DFT results

compound, space group, functional, conduction-band effective mass [m_e]
ScK₃Sb₂Se₆, C2/m, r2SCAN+rVV10, 0.51